DFT results

Crystal, Space group, Case, Theory, Result
SrNiP, P213, -, r2SCAN meta-GGA, permittivity at 633 nm (ε1) -0.78; permittivity at 633 nm (ε2) 11
Y2GaAl3, Pmm2, -, r2SCAN meta-GGA, unscreened plasma energy of free electrons 4.67 eV; least unscreened plasma energy over polarisations 4.06 eV; lowest plasmon 14.56 eV; sunlight absorbed by an opaque piece 44 %; daylight through a 10 nm film 19 %; width of hyperbolic range 0.00 eV
SrNiBi₂, P4/nmm, -, r2SCAN+rVV10, interband ε2 (0.5 eV) 43; interband ε2 (0.75 eV) 26; interband ε2 (1 eV) 12; interband ε2 (1.25 eV) 13; interband ε2 (1.5 eV) 9.8; interband ε2 (2 eV) 7.0
Ba₂CaSnS₄, P2/m, recoil-free γ-ray resonance absorption by tin-119, r2SCAN+rVV10, isomer shift against CaSnO3 or SnO2 (Sn) 4.08 mm/s; quadrupole splitting (Sn) -0.03 mm/s; field gradient Vzz (Sn) 0.30 ×10²¹ V/m²; field gradient's asymmetry (Sn) 0.59
Mg₆Cu₂Al, Immm, -, r2SCAN meta-GGA, colour CIELAB (L*) 94; colour CIELAB (a*) -1; colour CIELAB (b*) 1; colour CIELAB (C*) 1
MgCu₆Al₆, Immm, -, r2SCAN meta-GGA, formation energy -0.2 eV/atom
Ta₂Co₂InSb, I4̄2d, -, r2SCAN meta-GGA, volume 17 Å³/atom
La4InSi3, Pmm2, -, r2SCAN meta-GGA, mean Bader charge (La) 1.24 e; mean Bader charge (In) -1.03 e; mean Bader charge (Si) -1.31 e
MnFe₂ZnC, P4/mmm, -, r2SCAN meta-GGA, nearest neighbours (Fe–C) 1.90 Å; nearest neighbours (Mn–C) 2.00 Å; nearest neighbours (Mn–Zn) 2.69 Å
Y6Zn5, Immm, -, r2SCAN meta-GGA, net magnetic moment 0.0 μB/atom
Fe5Co, C2/m, -, r2SCAN meta-GGA, nearest neighbours (Fe–Co) 2.44 Å; nearest neighbours (Fe–Fe) 2.46 Å
Ba₂AgGa₄Ge₃, P4̄m2, -, r2SCAN meta-GGA, interband ε2 (0.5 eV) 75; interband ε2 (0.75 eV) 38; interband ε2 (1 eV) 31; interband ε2 (1.25 eV) 26; interband ε2 (1.5 eV) 28; interband ε2 (2 eV) 20
Eu₃Ir₂H₁₂, P3̄m1, -, r2SCAN meta-GGA, distance to the next valence band of its spin 0.01 eV
Y₂Cu₂Bi, P4/mbm, -, r2SCAN meta-GGA, mean Bader basin volume (Y) 16.7 Å³; mean Bader basin volume (Cu) 21.2 Å³; mean Bader basin volume (Bi) 33.9 Å³
KTlBr4, Pnna, -, r2SCAN+rVV10, volume 35 Å³/atom
C11H17NO9Zn, P1, -, r2SCAN+rVV10, elastic constant (C45) -4.5 GPa; elastic constant (C46) 1.8 GPa; elastic constant (C56) 0.2 GPa